{"compound": "WSe2 multilayer of 6 layers in the AbA BcB AbA CaC AbA BcB stacking order", "system": "registry given bottom first, anions in caps", "method": "optB86b-vdW", "remark": "not checked against measurements", "V_2 − V_1 (mean electrostatic potential at each layer's atoms, layers numbered from the bottom) [mV]": -39.2, "V_3 − V_2 (mean electrostatic potential at each layer's atoms, layers numbered from the bottom) [mV]": 49.1, "V_4 − V_3 (mean electrostatic potential at each layer's atoms, layers numbered from the bottom) [mV]": 49.6, "V_5 − V_4 (mean electrostatic potential at each layer's atoms, layers numbered from the bottom) [mV]": -49.8, "V_6 − V_5 (mean electrostatic potential at each layer's atoms, layers numbered from the bottom) [mV]": -58.6}
{"compound": "thermal MoSi2 ALD (Mo(PF3)6 → SiH4) on the Si-terminated (10-11) face of hexagonal-phase MoSi2", "system": "doses: 10 Pa for 2 s then 100 Pa for 10 s, with 5 s purges", "method": "a mean-field microkinetic model on optB88-vdW//rev-vdW-DF2 (worse than guessing on published processes)", "remark": "this model missed its lab check; no growth of MoSi2; that may be false, as this functional puts deposition too far uphill", "net Mo atom uptake per ALD cycle at 400 °C [atoms/nm²]": 0.00, "net Si atom uptake per ALD cycle at 400 °C [atoms/nm²]": 0.00}
{"compound": "p(2×2)-O/Ir(111) (0.25 ML, fcc hollow)", "system": "surface Ir atom (bonded to 9 Ir, and to Cl of the adsorbate; 1.2 Å below the adsorbate-free surface's top heavy atom) beside intact adsorbed SiMeCl3, coverage 0.98 × 10¹⁴ cm⁻²", "method": "PBEsol ΔSCF on r²SCAN+rVV10 geometries", "remark": "its lab check passed, but had no case like this; at best metastable, as a reacted form is lower", "Ir 4f7/2 core-level binding energy relative to EF (calibrated against one experimental peak) [eV]": 60.29, "ΔBE(Ir 4f7/2) vs. the substrate peak [eV]": -0.51}
{"compound": "HCOOH* → HCO* + OH* on rhodium(211) with a preadsorbed acac layer of 1.7 acac per nm²", "system": "1.78 nm² cell, acac: acetylacetonate", "method": "optB88-vdW//rev-vdW-DF2", "remark": "the same calculation in rev-vdW-DF2 missed its lab check on clean surfaces' barriers", "intrinsic activation energy of the surface step, from the adsorbed reactant [eV]": 0.49, "reverse barrier height, Eb,rev, from products at infinite separation on the surface [eV]": 1.07}
{"compound": "4H-SiC", "space_group": "P63mc", "system": "Ge on Si's site next to O on C's site, 4H polytype, charge +1, spin 1/2, on the hexagonal site of C and the quasi-cubic site of Si, about Cs symmetry", "method": "DD-PBE0 on HSE06 geometries", "total spin-up minus spin-down population of the C atoms [electrons]": 0.24, "total spin-up minus spin-down population of the Ge atoms [electrons]": 0.41, "total spin-up minus spin-down population of the O atoms [electrons]": 0.12, "total spin-up minus spin-down population of the Si atoms [electrons]": 0.23}
{"compound": "one Mn atom on free-standing pristine graphene, at 2% biaxial tension", "method": "rev-vdW-DF2 on r²SCAN+rVV10 geometries", "remark": "not checked against measurements; assumes that the spin changes freely", "through-sheet diffusion barrier from where the atom lands [eV]": 6.89}
{"compound": "NiCl2(10-14)", "system": "ligand transfer Cl* + CH3COOH → CH3COO* + HCl, which hands CH3COO to a top Ni atom (originally bonded to 5 Cl), 1.44 nm² cell", "method": "r²SCAN+rVV10", "bond length of the newly formed O–Ni bond in the product state [angstrom]": 2.03}
{"compound": "wurtzite GaN", "system": "calcium-on-gallium substitution complexed with a scandium-on-gallium substitution, charge +1, spin 1, about Cs symmetry, nucleus: N with 3 Ga at 1.96 to 1.99 Å and 1 Ca at 2.25 Å, with the most spin, mean of 2 alike", "method": "HSE", "isotropic ¹⁴N hfcc [MHz]": 13.8, "dipolar hyperfine coupling T of ¹⁴N (A∥ = A_iso + 2T) [MHz]": 17.7, "¹⁴N nuclear quadrupole coupling constant [MHz]": 3.96, "asymmetry parameter η": 0.02, "Voronoi atomic spin population ρ [electrons]": 0.752, "spin-up minus spin-down s occupation in the atom's PAW sphere [electrons]": 0.019}
{"compound": "Pca2_1 Hf0.5Zr0.5O2 (010) slab in vacuum (6 cation layers)", "system": "polar axis c, Hf and Zr in alternate planes, 2×1 cell, bare, doped with 2 Y for Hf and 1 O vacancy per 53 Å² cell, dopants in the second cation layer", "method": "one-shot HSE06 on r²SCAN+rVV10 orbitals and geometries", "remark": "not checked against measurements; includes a move of the O vacancy to the surface; the k-mesh can miss a band edge", "ionisation potential of the dopant-side surface [eV]": 7.98, "ionization energy at the surface far from the dopants [eV]": 8.88, "electron affinity of the surface near the dopants [eV]": 2.66, "surface electron affinity on the side of the slab furthest from the dopant atoms [eV]": 3.56, "computed band-gap energy (counting any surface states) [eV]": 5.3}
{"compound": "F at an O site in the (100) twin boundary of the monoclinic HfO2 polymorph", "system": "substituting on the most compressed O site, charge +1, one solute atom per 1.10 nm²", "method": "r²SCAN", "remark": "not checked against measurements; no finite-size charge correction", "segregation energy from substitutional solution in the HfO2 bulk (negative when the solute is bound) [eV]": 0.49}
{"compound": "HfZrO4", "space_group": "Pc", "system": "F on O's site next to F on O's site, polar orthorhombic phase, Hf and Zr in alternate (001) planes, charge +1, spin 1/2, on the O site with 1 Hf and 2 Zr at a mean 2.11 Å and the O site with 2 Hf and 1 Zr at a mean 2.11 Å, about C1 symmetry, nucleus: Hf with 7 O at 2.06 to 2.32 Å, 3.27 Å from the atom with the most spin", "method": "r²SCAN on HSE06 geometries", "remark": "hardly checked against measurements for such a metal; this charge is never the stable one; the isotropic part lacks core polarization", "A_iso(¹⁷⁷Hf) [MHz]": -15.2, "¹⁷⁷Hf anisotropic hyperfine parameter b (A∥ = a + 2b) [MHz]": 1.46}
{"compound": "the reaction Zr(CH3O)(CH3)* → Zr(CH3)* + CH3O* on Al-terminated D023-ZrAl3(110)", "method": "RPBE//rev-vdW-DF2", "intrinsic activation energy of the surface step, from the adsorbed reactant [eV]": 1.30}
{"compound": "Ni2Si", "space_group": "Pnma", "system": "Al migration by the vacancy mechanism, on Ni's site, paired with a vacancy of Ni, axes b < a < c", "method": "PBEsol on r²SCAN geometries", "remark": "the same calculation in r2SCAN missed its lab check", "activation energy of diffusion at a fixed vacancy concentration [eV]": 1.18}
{"compound": "Ta2C", "space_group": "P-3m1", "system": "antimony-on-carbon substitution", "method": "RPBE on r²SCAN geometries", "remark": "not checked against measurements", "solution energy of Sb relative to bulk Sb and diamond [eV]": 8.72}
{"compound": "La/V co-substituted Pca2₁ HfO2 (La on 6.25% of cation sites, V on 6.25% of cation sites)", "system": "unstressed, one Hf28La2V2O64 SQS, uniform polarization inversion, SA-type oxygen displacement across the cation planes, Pbcm structure on the path", "method": "r²SCAN+rVV10", "remark": "not checked against measurements", "ΔEsw (switching barrier) [meV per formula unit]": 128.4, "ΔE between final and initial polarization states, E_final − E_initial, with dopants kept on their original sites [meV per formula unit]": 14.6, "switched charge density along c divided by two (Ps) [μC/cm²]": 78.2}
{"compound": "La on Si's site near the interface of amorphous La2O3 on amorphous SiO2", "system": "3.0 Å into the amorphous SiO2 from interface 1, at a site bonded to 4 O", "method": "HISS", "remark": "one site in one model; shallow levels aren't counted; includes a wider rearrangement of the stack", "stable charge q between the valence and conduction band edges of a-La2O3 [e]": -1}
{"compound": "α-cristobalite SiO2(101) slab bearing 4.9 single silanols (≡Si-OH) per square nanometer of surface", "system": "band of the Si-O stretch of O bonded to Hf and Si (one mode per cell) at the reacting site after the step Hf-O-H* + InMe3 → Hf-O-InMe2* + CH4 (earlier: HfCl4 binds at O-H and loses Cl as HCl, then H2O replaces the grafted group's Cl with OH, releasing HCl (three times)), simulation cell of 1.6 nm²", "method": "GGA-PBEsol", "remark": "not checked against measurements; noisy force constants; the product may have lower forms", "absolute IR intensity A per cell (E-field perpendicular to the surface) [km/mol]": 290}
{"compound": "reaction RhCl3* → RhCl2* + Cl* on Si-terminated MnP-type RhSi(011) (axes b < a < c) precovered with 7.6 Cl per nm²", "system": "A = 1.58 nm²", "method": "rev-vdW-DF2", "remark": "this method missed its lab check on clean surfaces' barriers; the layer rearranges into a higher form than its reference, and a lower one may exist; an adsorbed state may be short-lived", "intrinsic activation energy of the surface step, from the adsorbed reactant [eV]": 0.20}
{"compound": "bare Ru(0001)", "system": "band of the C-C stretch of CH bonded to two C and Ru (mixed with the bend of CH bonded to two C and Ru; the 5th highest in wavenumber of 5 such; one mode per cell) at the reacting site after the step RuCp2 → Ru(C5H5)* + C5H5*, 1.0 nm² cell", "method": "rev-vdW-DF2", "remark": "such values missed their lab check in r2SCAN+rVV10; the product may have lower forms", "band position (harmonic approximation) [cm^-1]": 913}
{"compound": "transition state of the first step in aqueous-phase Si-Ge cleavage of the SiGe model compound Si(GeH3)(OH)2-GeH3 by F⁻", "system": "1 further explicit water, etchant at 1 mol/L, associative path; at this point: Si-F forms", "method": "B3LYP-D4/C-PCM", "Si–Ge distance to the leaving group [angstrom]": 2.391, "unsigned wavenumber of the imaginary mode [cm^-1]": 89, "d(Si–F) of the forming bond [angstrom]": 2.405, "angle between the incoming and leaving groups at the reaction center [°]": 77}
{"compound": "SiH3CH3* → CH3* + SiH3* step on a mixed Ru/Si-terminated CsCl-type RuSi(110) slab carrying 14.4 extra Si atoms per nm²", "system": "A = 0.97 nm²", "method": "optB88-vdW//rev-vdW-DF2", "remark": "the same calculation in rev-vdW-DF2 missed its lab check on clean surfaces' barriers; it binds differently on the clean surface", "ΔEa,app (covered − clean), with gas-phase reference states [eV]": 1.82}
{"compound": "P_Si–H complex near the interface between SiO2 and the polar faces of 4H-SiC", "system": "depth 3.2 Å in the 4H-SiC, SiO2 on Si-face (0001), interface 1", "method": "TASK", "remark": "one site in one model; shallow levels aren't counted; the passivant doesn't stay bonded at the defect", "equilibrium charge state for EF = E_VBM of 4H-SiC [e]": 2, "lowest-formation-energy charge state at the 4H-SiC conduction band minimum [e]": 0.00}
{"compound": "a shorted capacitor of wurtzite Al0.67Sc0.33N (0001) between Pt(111) electrodes", "system": "8 cation planes thick, ordered alloy with zigzag chains of the rarer cation, fcc Pt strained to fit the film, single domain, with 1/3 O added for each outermost cation at its top interface, polarized toward the top interface", "method": "PBEsol on r²SCAN+rVV10 geometries", "remark": "not checked against measurements; an interface reacted", "ΔΦBn (top interface, vs. stoichiometric interface) [eV]": -1.17}
{"compound": "wurtzite BeO", "space_group": "P63mc", "system": "B on Be's site next to interstitial H, charge -2, atom: Be with 3 O at 1.56 to 1.71 Å, 1 B at 1.85 Å and 1 Be at 2.09 Å, 1.9 Å from the defect", "method": "r²SCAN ΔSCF", "remark": "such values missed their lab check, which had only other elements", "Be 1s core-level shift relative to the perfect crystal [eV]": -3.28}